Crystal & Symmetry & Case & Functional & Remark & Result \\
\hline
BaCdZn & C2/m, #12 & - & DFT-PBEsol & - & phonon-limited resistivity at 300 K 58 μΩ cm \\
LaPt3 & Pm-3m & on the lattice of LaSn3 & DFT-r2SCAN & doubtful & mean Fermi velocity 3.697 10⁵ m/s \\